ilmenite-type LiAsO3 (R-3) was studied in LAK, where its calculated E_g (LAK) equals 5.24 eV.